Computed values

We ran rev-vdW-DF2//r2SCAN+rVV10 on the removal of one surface atom as SiBr4(g) on HBr/Si(100) at a coverage of 5.1 HBr per nm², starting from the clean p(2×2) buckled-dimer surface (1.18 nm² cell) (remark: not checked against measurements; a rebuilt layer, which a real surface needn't reach; an upper bound) and found that its energy cost of removal at the easiest site found, with any ligands abstracted from the surface is 3.18 eV.